Computed values

crystal & symmetry & method & result \\
\hline
trigonal Bi$_2$AuAgSr$_2$ & P3m1, #156 & r2SCAN+rVV10 & electric field gradient (EFG) V$_{zz}$ at gold nuclei 28.8 ×10²¹ V/m²; Au-site field-gradient asymmetry parameter 0.00; magnitude of the Au quadrupole coupling constant 380 MHz; highest Au NQR frequency 190 MHz \\
tetragonal Al$_2$IrCoFe$_2$Ti$_2$ & P$\bar{4}$m2, #115 & r2SCAN & electric field gradient (EFG) V$_{zz}$ at iridium nuclei 1.60 ×10²¹ V/m²; Ir-site field-gradient asymmetry parameter 0.00; magnitude of the Ir quadrupole coupling constant 31.7 MHz; highest Ir NQR frequency 15.8 MHz \\
SrIrZn & Imma & r2SCAN & electric field gradient (EFG) V$_{zz}$ at iridium nuclei -25.7 ×10²¹ V/m²; Ir-site field-gradient asymmetry parameter 0.14 \\
BaMg10Au2 & Fmmm & r2SCAN & electric field gradient (EFG) V$_{zz}$ at gold nuclei -7.97 ×10²¹ V/m²; Au-site field-gradient asymmetry parameter 0.37 \\